Computed values

Sc₂Cr₂O₇ [C2/m, monoclinic] by r²SCAN+U → shear modulus 55.8 GPa, Young's modulus 150 GPa, Poisson ratio 0.34, density 3.69 g/cm³, hydrostatic bulk modulus 154 GPa, universal anisotropy index 0.77
CoIn6Sn2 [P-62m] by r²SCAN → shear modulus 11.9 GPa, Young's modulus 33.2 GPa, Poisson ratio 0.39, density 7.61 g/cm³, hydrostatic bulk modulus 50.4 GPa, universal anisotropy index 5.1
DyRhGe2 [Immm] by r²SCAN → shear modulus 54.3 GPa, Young's modulus 142 GPa, Poisson ratio 0.31, density 9.12 g/cm³, hydrostatic bulk modulus 124 GPa, universal anisotropy index 0.50
KCaF3 [Pm-3m] by r²SCAN → shear modulus 28.0 GPa, Young's modulus 71.9 GPa, Poisson ratio 0.28, density 2.62 g/cm³, hydrostatic bulk modulus 54.8 GPa, universal anisotropy index 1.6 [observed: KCaF3 (Pnma): density = 2.67 g/cm³ (single crystal, laser host, lightly Yb-doped)]